DFT results

Q: What does DFT (PBEsol) give for TaNbN2 (P-6m2)?
A: The single-crystal elastic constant C13 is 189.3 GPa, the single-crystal elastic constant C33 is 676.3 GPa and the single-crystal elastic constant C44 is 221.5 GPa.

Q: What does DFT (PBE) give for the (001) surface plane of rutile TiO2 (4.5 Å thick film)?
A: The average distance from each atom to its closest neighbor is 1.877 angstrom, the slab thickness between the outermost nuclei is 2.880 angstrom and the min. internuclear distance is 1.859 angstrom.

Q: What does r²SCAN+D3(BJ) give for the (100) surface of Hf2Pd (I4/mmm) (4.9 Å film) (remark: doubtful: it includes the strain energy of another functional's geometry)?
A: The specific surface energy is 2.53 J/m^2.

Q: What does PET-OMAD-S (machine-learned potential) give for triclinic ordered Sn0.375Si0.625 (No. 1)?
A: The atomic volume is 24.9 Å^3/atom.

Task: estimate the DFT (PBE) result for a neutral Al vacancy in In2GaAlSb4 (P1) (32-atom cell) (remark: doubtful).
Answer: net magnetic moment of the simulation cell (spin only) 0.440 Bohr magnetons and largest on-site spin moment 0.042 Bohr magnetons

Task: estimate the PBE+D3(BJ) result for a neutral Se-on-S antisite (Se_S) in trigonal HfSSe (No. 156) (27-atom simulation cell, with respect to the elemental phases).
Answer: ΔEf 0.56 eV

Q: What does DFT (r2SCAN) give for rhombohedral Al4HfZrC5 (No. 160)?
A: The density of states within about 0.4 eV of the Fermi energy is 0.141 states/eV per atom.

Task: estimate the DFT (r2SCAN) result for the (010) surface plane of orthorhombic ordered Ni2Ge0.5Si0.5 (No. 31) (5.0 Å thick film).
Answer: E_vac − EF 4.76 eV

Task: estimate the DFT (PBEsol) result for orthorhombic Al4Ta3NbO16 (No. 71).
Answer: theoretical bandgap energy 1.67 eV

Q: What does DFT (PBEsol) give for Ni substituting for Pt in PtInGa (F-43m) (1 in 8)?
A: The unit-cell edge length a is 6.126 angstrom, the average distance from the dopant site to its 8 nearest neighbors is 2.560 angstrom and the relative change in mean atomic volume is -1.736 %.

Q: What does DFT (PBE) give for the (001) surface of C49 TiSi2 (Cmcm) (3.6 Å film)?
A: The average distance from each atom to its closest neighbor is 2.452 angstrom, the slab thickness between the outermost nuclei is 2.020 angstrom and the min. internuclear distance is 2.365 angstrom.

Task: estimate the DFT (r2SCAN) result for trigonal Pt3Ni4Ge3Si (No. 156) (remark: doubtful).
Answer: c-axis length 11.88 angstrom